Calculated properties

r²SCAN+rVV10 run on 4-atom Pd cluster on the clean buckled-dimer Si(100)-p(2×2) surface, lowest-lying isomer found, unreacted with the support (remark: this method missed its lab check; an atom lies within the surface; includes the cost of raising sunken adatoms to the surface; the intact adatom is only metastable; rests on an intact structure that is metastable against reacting with the surface; the flat form isn't level) finished: energy per atom to break the cluster up completely into isolated adatoms on the surface = 0.24 eV
transition-state theory on rev-vdW-DF2//r²SCAN+rVV10 run on β-Si3N4(0001) functionalized with 6.0 NH2 and 6.0 NH per square nanometer, reaction N-Ta(NtBu)(NEt2)2* + N2H4 → N-Ta(NtBu)(NEt2)(NHNH2)* + HNEt2 (co-reactant's ligand exchange; following N-H* + Ta(NtBu)(NEt2)3 → N-Ta(NtBu)(NEt2)2* + HNEt2; the grafted Ta is bonded to one NH of the surface), slab area 1.50 nm² per cell (remark: r2SCAN+rVV10 missed its lab check on barriers; a higher saddle may lie on the way) finished: log10 surface reaction rate constant (s⁻¹, from the adsorbed state, 300 °C) = 4.2, log10 surface reaction rate constant (s⁻¹, from the adsorbed state, 400 °C) = 5.3